DFT results

Q: What does HSE give for the vacancy-Cl pair (V_{Si}–Cl_{i}) in diamond cubic Si in No. 227 (most favourable atomic arrangement for each defect charge) (remark: the spin is unsure)?
A: The Fermi level above E_V at which the stable charge state changes between +1 and 0, for a hydrostatic volume change of -1.5% is 0.768 eV, the Fermi level above E_V at which the stable charge state changes between +1 and 0, for a hydrostatic volume change of +1.5% is 0.744 eV, the defect level (+1/0) above E_v with +2% biaxial strain in the (001) plane, in the energetically preferred orientation is 0.611 eV, the ε(+1/0) − E_VBM for the lowest-energy orientation under [110] uniaxial stress at -1% strain is 0.719 eV and the ε(+1/0) − E_VBM for the lowest-energy orientation under [110] uniaxial stress at +1% strain is 0.709 eV.